Calculated properties

We ran DD-PBE0 on HSE06 geometries on Ti on Hf's site next to a vacancy of O in HfO2 [Pca21] (charge -1, spin 1/2, on the O site with 4 Hf at a mean 2.18 Å, about C1 symmetry, nucleus: Hf with 7 O at 2.03 to 2.25 Å, 3.91 Å from the atom with the most spin) (remark: hardly checked against measurements for such a metal; the electron may be partly the host's own; the isotropic part lacks core polarization) and found that its isotropic ¹⁷⁷Hf hyperfine coupling a is 5.45 MHz and its axial ¹⁷⁷Hf hyperfine coupling b (A∥ = a + 2b) is 0.36 MHz.